Simulation summary

| formula | symmetry | case | theory | remark | maximum magnetic moment per atomic site [μ_B] | min. on-site moment μ_min (negative if antiparallel to μ_max) [μ_B] | net total of the atom-resolved magnetic moments (24-atom cell) [μ_B] |
|---|---|---|---|---|---|---|---|
| triniobium aluminide (Nb3Al) | Pm-3n | freestanding [111]-oriented nanowire, 0.77 nm in diameter,, 24 atoms per repeat, as Al6Nb18 | r2SCAN | magnetic here, unlike the bulk, perhaps spuriously; functionals differ widely on its moments | 0.36 | -0.11 | 2.51 |